Calculated properties

With PET-OMat-S (machine-learned potential), we obtain for TiNbGe2Si2 in C2 a bulk modulus B0 of 139 GPa.

Calculations on GdGa2AlO6 in R3 with MACE-MPA-0 (machine-learned potential) yield a bulk modulus B0 of 163 GPa.

With PET-MAD-S 1.6 (machine-learned potential), we obtain for ZrSiC2 in P63mc a bulk modulus B0 of 158 GPa.

Calculations on CrMnO4 in Cmmm with SevenNet-0 (machine-learned potential) yield a bulk modulus B0 of 168 GPa.